Relaxed structures from a DFT study of In on B's site at the As core of the 30° Shockley partial in BAs (F-43m)

They can include metastable forms and reference structures, such as a clean host or a free molecule. Learned potentials proposed many of the starting structures, and made any amorphous part.

The defect in the dipole's cell (As288B287In, charge -2), relaxed in r2SCAN:
576
Lattice="18.0959 -16.6167 0.8433 17.1672 16.6167 -0.6945 0 0 13.5337" pbc="T T T"
As 10.585 7.996 -0.265
B 24.261 8.644 -0.212
B 12.548 8.666 -0.167
B 14.592 3.1 -0.053
As 14.531 5.174 -0.112
As 20.402 5.182 -0.092
B 16.486 5.866 -0.09
B 22.339 5.88 -0.137
As 16.467 7.938 -0.104
As 22.321 7.942 -0.147
B 18.421 8.625 -0.099
As 12.556 10.738 -0.147
As 18.425 10.695 -0.077
B 14.527 11.409 -0.085
B 20.375 11.381 -0.096
As 18.519 2.414 -0.018
B 20.449 3.113 -0.045
As 20.398 13.449 -0.04
As 14.57 13.479 -0.017
B 16.539 14.17 0.008
As 16.682 -0.354 0.09
B 12.813 0.318 0.09
B 18.605 0.342 0.068
B 22.654 -2.401 0.223
As 10.909 -0.396 0.159
B 10.946 -2.479 0.254
As 24.705 -5.841 0.378
B 9.058 -5.297 0.401
As 9.047 -3.27 0.394
As 26.685 -3.012 0.421
As 7.094 -5.929 0.498
B 26.681 -5.123 0.47
B 5.173 -2.493 0.616
As 5.211 -0.404 0.746
B 28.705 -2.37 0.774
B 3.322 0.34 0.823
As 34.748 -0.354 0.972
B 32.838 0.353 1.018
As 3.48 2.43 1.03
B 5.463 3.09 1.082
As 5.585 5.186 1.141
As 28.848 -0.292 1.154
B 29.11 3.186 1.295
As 29.137 5.234 1.324
B 7.561 5.931 1.34
B 25.252 5.916 1.442
As 25.243 7.963 1.449
B 9.567 8.675 1.394
As 27.177 2.526 1.486
As 11.572 5.169 1.504
As 23.323 5.198 1.541
As 13.522 7.95 1.542
As 21.438 2.425 1.647
B 11.706 3.079 1.63
B 23.361 3.132 1.583
As 17.476 5.176 1.612
B 13.536 5.867 1.561
B 19.421 5.868 1.6
As 19.399 7.936 1.588
B 15.486 8.633 1.585
B 21.345 8.625 1.558
As 15.496 10.708 1.609
As 21.345 10.687 1.577
B 17.457 11.394 1.626
B 21.534 0.353 1.731
As 15.594 2.41 1.668
B 17.532 3.106 1.662
As 17.493 13.468 1.687
B 19.448 14.16 1.678
B 17.732 -13.474 1.844
As 8.083 -0.568 1.812
As 13.783 -0.367 1.802
As 19.605 -0.347 1.764
As 25.395 -0.29 1.753
B 15.703 0.337 1.77
As 9.848 2.232 1.776
As 15.778 -14.173 1.852
As 17.79 -11.402 1.904
B 19.752 -10.711 1.921
As 19.775 -8.636 1.947
B 15.866 -7.946 1.944
As 15.853 -5.878 1.934
B 17.799 -5.185 1.922
As 11.925 -3.153 1.947
As 17.756 -3.114 1.875
B 13.851 -2.44 1.885
B 19.699 -2.419 1.871
B 9.955 0.213 1.895
B 13.912 -10.699 1.957
As 13.92 -8.638 1.976
B 21.74 -7.946 1.99
As 21.735 -5.867 1.973
B 11.955 -5.219 1.986
B 23.696 -5.162 2.036
As 23.664 -3.085 1.965
B 25.618 -2.352 2.021
B 10.032 -7.989 2.07
As 10.026 -5.947 2.075
B 8.079 -2.579 2.092
As 25.674 -8.611 2.166
As 27.677 -5.844 2.21
B 6.123 -5.252 2.218
B 27.163 0.574 2.173
As 6.134 -3.2 2.26
B 29.665 -5.185 2.377
B 6.311 0.297 2.416
As 29.703 -3.107 2.451
B 31.706 -2.438 2.527
As 2.358 -0.363 2.498
B 0.443 0.347 2.545
As 31.892 -0.353 2.696
B 30.019 0.351 2.777
As 6.557 2.364 2.753
As 30.073 2.453 2.927
B 28.167 5.928 3.037
B 26.206 3.292 3.138
As 8.59 5.132 3.055
As 26.206 5.296 3.132
As 10.556 7.955 3.119
B 8.62 3.005 3.18
B 10.563 5.856 3.157
B 22.345 5.879 3.245
As 22.325 7.94 3.236
B 12.53 8.641 3.219
B 24.269 8.63 3.172
As 12.543 10.726 3.24
As 12.695 2.396 3.347
As 24.326 2.463 3.278
B 20.456 3.112 3.337
As 14.538 5.177 3.277
As 20.406 5.181 3.291
B 16.49 5.869 3.295
As 16.471 7.941 3.28
B 18.424 8.63 3.284
As 18.431 10.701 3.306
B 14.519 11.401 3.303
B 20.383 11.39 3.286
As 20.416 13.462 3.338
B 24.36 0.373 3.391
As 18.523 2.415 3.367
B 14.622 3.103 3.354
As 14.561 13.477 3.374
B 16.534 14.167 3.398
As 18.671 -14.178 3.531
As 16.687 -0.353 3.475
As 22.478 -0.331 3.46
B 12.802 0.314 3.482
B 18.619 0.343 3.451
B 14.839 -13.465 3.573
B 20.633 -13.479 3.563
As 14.876 -11.397 3.627
As 20.722 -11.406 3.614
B 16.826 -10.707 3.607
As 16.841 -8.637 3.631
B 18.795 -7.946 3.635
As 18.784 -5.874 3.623
B 14.871 -5.191 3.627
B 20.738 -5.182 3.644
As 14.83 -3.123 3.584
As 20.695 -3.11 3.588
B 16.766 -2.425 3.555
B 22.64 -2.4 3.611
As 10.902 -0.436 3.582
B 22.707 -10.728 3.672
As 11.003 -8.644 3.748
As 22.729 -8.637 3.698
B 12.946 -7.95 3.68
As 12.932 -5.89 3.673
B 10.953 -2.495 3.657
B 24.693 -7.915 3.812
As 24.704 -5.832 3.771
B 9.053 -5.271 3.777
As 9.038 -3.23 3.775
As 26.699 -3.025 3.8
As 7.1 -5.933 3.882
B 26.686 -5.128 3.854
B 5.197 -2.465 3.988
B 27.224 0.569 3.997
B 28.732 -2.387 4.137
As 5.285 -0.369 4.114
B 3.365 0.338 4.182
As 34.738 -0.356 4.381
As 28.978 -0.316 4.416
B 32.817 0.35 4.431
As 3.545 2.423 4.376
B 5.563 3.091 4.447
As 5.6 5.176 4.526
B 29.127 3.195 4.643
As 27.208 2.518 4.716
As 29.142 5.239 4.695
B 7.586 5.851 4.695
B 9.565 8.665 4.776
As 9.651 2.348 4.937
As 11.571 5.165 4.885
As 23.321 5.202 4.934
B 13.535 5.865 4.945
B 25.251 5.922 4.857
As 13.52 7.943 4.925
As 25.241 7.97 4.856
B 21.347 8.629 4.94
As 25.522 -0.274 5.013
As 21.436 2.427 5.038
B 11.619 3.084 4.966
B 23.357 3.136 4.974
As 17.479 5.177 4.996
B 19.423 5.87 4.983
As 19.402 7.938 4.971
B 15.486 8.63 4.967
As 15.498 10.704 4.991
As 21.349 10.692 4.958
B 17.461 11.393 5.008
As 8.042 -0.543 5.118
B 21.517 0.355 5.138
As 15.606 2.41 5.06
B 17.54 3.106 5.051
As 17.503 13.466 5.067
B 19.462 14.163 5.056
As 15.769 -14.174 5.247
B 17.724 -13.475 5.237
As 13.769 -0.366 5.195
As 19.596 -0.347 5.165
B 9.87 0.286 5.216
B 15.697 0.336 5.157
As 17.788 -11.403 5.29
B 13.915 -10.695 5.335
B 19.753 -10.709 5.306
As 19.775 -8.634 5.331
B 15.866 -7.944 5.327
As 15.852 -5.878 5.318
B 17.797 -5.185 5.305
As 11.919 -3.157 5.343
As 17.754 -3.115 5.259
As 23.676 -3.07 5.346
B 13.845 -2.44 5.274
B 19.696 -2.419 5.257
As 13.921 -8.637 5.357
B 21.741 -7.945 5.373
As 21.739 -5.863 5.356
B 11.953 -5.218 5.377
B 23.701 -5.15 5.421
B 25.643 -2.338 5.385
As 25.692 -8.659 5.52
B 10.025 -7.97 5.461
As 10.014 -5.919 5.465
B 8.071 -2.53 5.479
As 27.673 -5.85 5.594
B 6.123 -5.24 5.598
As 6.14 -3.185 5.637
B 29.656 -5.185 5.766
As 29.689 -3.101 5.846
B 6.336 0.304 5.839
B 31.684 -2.433 5.917
As 2.398 -0.36 5.867
B 0.481 0.345 5.918
As 31.794 -0.342 6.108
As 6.55 2.371 6.149
B 29.847 0.385 6.197
As 30.02 2.466 6.315
As 8.577 5.133 6.44
B 28.174 5.91 6.416
B 8.576 3.024 6.494
B 26.267 3.121 6.51
As 26.241 5.204 6.508
B 10.555 5.851 6.537
As 10.554 7.949 6.501
B 22.341 5.885 6.63
As 22.323 7.948 6.62
B 12.529 8.636 6.599
B 24.262 8.654 6.555
As 12.544 10.72 6.62
B 24.511 0.387 6.739
As 12.635 2.393 6.7
As 24.348 2.446 6.654
B 14.588 3.1 6.719
B 20.456 3.115 6.722
As 14.532 5.174 6.658
As 20.404 5.184 6.675
B 16.487 5.866 6.678
As 16.468 7.939 6.663
B 18.423 8.629 6.667
As 18.431 10.7 6.689
B 14.521 11.398 6.681
B 20.384 11.39 6.67
As 14.567 13.473 6.748
As 20.418 13.462 6.722
As 22.558 -0.329 6.821
B 18.605 0.342 6.836
As 18.529 2.415 6.75
B 16.539 14.166 6.771
As 18.7 -14.18 6.898
B 20.677 -13.483 6.919
B 16.764 -2.427 6.939
As 10.824 -0.389 6.929
As 16.68 -0.355 6.859
B 12.757 0.319 6.869
B 14.809 -13.471 6.958
As 14.866 -11.4 7.01
As 20.733 -11.409 6.991
B 16.819 -10.707 6.989
As 16.838 -8.636 7.013
B 18.793 -7.943 7.016
As 18.785 -5.872 7.005
B 14.869 -5.195 7.01
B 20.74 -5.178 7.025
As 14.829 -3.126 6.967
As 20.702 -3.104 6.969
B 10.926 -2.462 7.027
B 22.652 -2.396 6.99
B 22.712 -10.73 7.052
As 11 -8.653 7.128
As 22.732 -8.643 7.077
B 12.945 -7.96 7.062
As 12.931 -5.901 7.054
As 24.707 -5.848 7.144
B 24.705 -7.949 7.176
B 9.039 -5.23 7.176
B 26.68 -5.126 7.237
As 9.008 -3.173 7.172
As 26.685 -3.014 7.188
As 7.094 -5.914 7.266
B 5.2 -2.467 7.374
B 28.704 -2.372 7.541
As 5.308 -0.378 7.501
B 3.382 0.335 7.568
As 34.752 -0.357 7.732
B 32.841 0.352 7.781
As 3.541 2.422 7.755
B 5.55 3.099 7.828
As 28.847 -0.293 7.921
As 5.594 5.182 7.913
B 29.108 3.186 8.061
As 29.136 5.234 8.088
B 7.58 5.856 8.081
As 9.62 2.343 8.237
B 25.252 5.92 8.209
As 25.241 7.968 8.215
B 9.564 8.664 8.155
As 27.177 2.526 8.253
B 11.6 3.078 8.337
As 11.562 5.16 8.265
As 23.324 5.2 8.308
B 13.53 5.862 8.328
As 13.517 7.942 8.308
B 21.345 8.626 8.324
As 21.345 10.688 8.344
As 15.603 2.408 8.424
As 21.441 2.426 8.415
B 17.538 3.105 8.424
B 23.363 3.134 8.351
As 17.477 5.176 8.378
B 19.421 5.869 8.367
As 19.4 7.936 8.354
B 15.483 8.63 8.35
As 15.494 10.705 8.374
B 17.457 11.393 8.391
As 17.495 13.467 8.449
B 19.452 14.16 8.437
As 19.607 -0.347 8.53
As 25.395 -0.289 8.519
B 15.692 0.335 8.533
B 21.536 0.355 8.497
As 15.775 -14.174 8.612
B 17.726 -13.474 8.597
As 17.756 -3.115 8.641
B 19.699 -2.419 8.637
As 13.763 -0.366 8.564
B 9.791 0.283 8.588
As 17.79 -11.402 8.666
B 13.912 -10.699 8.723
B 19.753 -10.709 8.68
As 13.92 -8.639 8.742
As 19.774 -8.635 8.709
B 15.865 -7.945 8.71
As 15.852 -5.879 8.7
As 21.735 -5.867 8.736
B 11.952 -5.218 8.748
B 17.798 -5.185 8.688
As 11.915 -3.157 8.704
As 23.663 -3.083 8.728
B 13.842 -2.44 8.65
B 10.025 -7.972 8.836
B 21.739 -7.946 8.75
As 10.014 -5.921 8.84
B 23.695 -5.159 8.795
B 25.617 -2.351 8.786
As 25.691 -8.657 8.902
B 8.052 -2.526 8.914
B 27.163 0.574 8.939
As 27.676 -5.852 8.973
B 6.12 -5.247 8.985
As 6.13 -3.196 9.027
B 29.662 -5.191 9.143
As 29.702 -3.111 9.216
As 2.374 -0.362 9.243
B 6.252 0.312 9.219
B 31.705 -2.44 9.292
As 8.07 -0.534 9.31
B 0.452 0.345 9.298
As 31.893 -0.354 9.459
B 30.019 0.35 9.541
As 6.514 2.373 9.529
As 30.074 2.453 9.691
B 8.568 3.019 9.812
As 8.573 5.137 9.823
B 28.167 5.927 9.799
B 26.206 3.292 9.905
As 26.207 5.296 9.898
B 10.553 5.853 9.918
As 10.552 7.953 9.884
B 24.267 8.629 9.939
As 24.326 2.463 10.046
As 14.533 5.173 10.037
B 22.344 5.878 10.012
As 16.468 7.938 10.045
As 22.323 7.939 10.003
B 12.528 8.639 9.984
B 18.421 8.626 10.05
As 12.542 10.725 10.006
As 12.677 2.393 10.058
As 18.524 2.414 10.131
B 14.61 3.098 10.083
B 20.456 3.111 10.104
As 20.406 5.18 10.058
B 16.486 5.866 10.06
As 18.426 10.696 10.072
B 14.519 11.401 10.069
B 20.376 11.382 10.053
As 14.561 13.477 10.139
As 20.401 13.451 10.105
As 16.688 -0.353 10.235
As 22.478 -0.332 10.226
B 12.784 0.313 10.247
B 18.62 0.343 10.214
B 24.361 0.373 10.158
B 16.535 14.167 10.161
As 18.671 -14.178 10.268
B 14.84 -13.465 10.336
B 20.63 -13.479 10.277
As 14.83 -3.124 10.345
B 16.766 -2.425 10.319
As 10.868 -0.432 10.292
As 14.877 -11.398 10.392
As 20.72 -11.405 10.368
B 16.826 -10.707 10.37
B 22.701 -10.719 10.431
As 16.841 -8.637 10.396
B 12.946 -7.951 10.444
B 18.795 -7.946 10.399
As 12.932 -5.892 10.434
As 18.784 -5.875 10.389
B 14.871 -5.192 10.391
B 20.738 -5.182 10.409
As 20.696 -3.111 10.354
B 10.941 -2.496 10.397
B 22.641 -2.401 10.376
As 11.003 -8.646 10.507
As 22.726 -8.633 10.456
B 24.694 -7.919 10.543
As 24.704 -5.834 10.517
B 9.048 -5.271 10.567
B 26.685 -5.128 10.614
As 9.024 -3.229 10.561
As 26.7 -3.024 10.563
As 7.096 -5.934 10.65
B 5.176 -2.487 10.748
B 27.225 0.569 10.763
B 28.732 -2.387 10.901
As 5.226 -0.405 10.86
B 3.335 0.336 10.953
As 34.74 -0.355 11.139
As 3.474 2.432 11.102
As 28.98 -0.315 11.181
B 32.818 0.351 11.192
B 5.44 3.115 11.15
As 5.577 5.197 11.293
As 9.779 2.256 11.421
B 29.13 3.194 11.409
B 7.56 5.928 11.429
As 27.21 2.517 11.482
As 29.144 5.238 11.459
B 9.566 8.679 11.536
As 11.563 5.165 11.645
B 25.251 5.919 11.623
As 25.242 7.964 11.622
B 11.662 3.076 11.688
B 23.355 3.134 11.741
As 23.32 5.2 11.7
B 13.531 5.863 11.709
B 19.42 5.867 11.749
As 13.521 7.945 11.691
As 19.398 7.934 11.737
B 15.486 8.629 11.732
B 21.343 8.623 11.707
As 21.341 10.684 11.727
As 25.523 -0.275 11.779
As 15.593 2.409 11.811
As 21.434 2.425 11.806
B 17.531 3.104 11.811
As 17.475 5.175 11.76
As 15.497 10.705 11.757
B 17.458 11.391 11.774
As 17.496 13.465 11.834
B 19.451 14.159 11.824
As 13.782 -0.367 11.942
As 19.596 -0.348 11.931
B 15.703 0.336 11.914
B 21.516 0.353 11.904
As 15.773 -14.174 12.007
B 17.731 -13.475 11.991
As 17.755 -3.115 12.025
B 13.85 -2.441 12.033
B 19.697 -2.42 12.023
B 9.863 0.246 11.965
As 17.789 -11.403 12.053
B 13.916 -10.696 12.101
B 19.752 -10.711 12.067
As 13.922 -8.636 12.123
As 19.776 -8.635 12.095
B 15.867 -7.945 12.093
B 21.741 -7.943 12.136
As 15.853 -5.878 12.083
As 21.739 -5.863 12.12
B 11.956 -5.22 12.137
B 17.798 -5.185 12.072
As 11.924 -3.155 12.09
As 23.678 -3.074 12.109
B 10.031 -7.99 12.223
As 10.026 -5.949 12.224
B 23.703 -5.156 12.179
B 25.643 -2.34 12.151
As 25.675 -8.612 12.258
B 8.057 -2.569 12.295
As 27.674 -5.841 12.358
B 6.116 -5.253 12.366
As 6.117 -3.201 12.41
B 29.659 -5.179 12.531
As 29.691 -3.096 12.611
As 8.043 -0.548 12.57
As 2.37 -0.361 12.637
B 6.152 0.245 12.575
B 31.687 -2.43 12.684
B 0.464 0.348 12.686
As 6.184 2.281 12.84
As 31.797 -0.34 12.873
B 29.849 0.386 12.962
As 30.024 2.467 13.082
As 8.572 5.428 13.19
B 28.177 5.903 13.183
B 26.267 3.119 13.277
As 26.242 5.201 13.275
B 10.588 5.921 13.299
As 24.348 2.444 13.421
In 8.502 2.959 13.365
B 24.51 0.385 13.506
As 12.648 2.389 13.463
As 22.558 -0.333 13.587
As 18.688 -14.177 13.667
B 14.817 -13.471 13.725
B 20.657 -13.48 13.688
As 14.831 -3.126 13.731
As 20.702 -3.106 13.736
B 16.765 -2.426 13.704
As 14.868 -11.4 13.777
As 20.723 -11.406 13.759
B 16.822 -10.71 13.756
B 22.698 -10.719 13.82
As 16.84 -8.638 13.78
As 22.727 -8.635 13.845
B 12.946 -7.959 13.829
B 18.795 -7.946 13.784
As 12.933 -5.898 13.82
As 18.786 -5.873 13.772
B 14.872 -5.195 13.776
B 20.741 -5.18 13.793
As 11.005 -8.664 13.894
B 24.698 -7.934 13.943
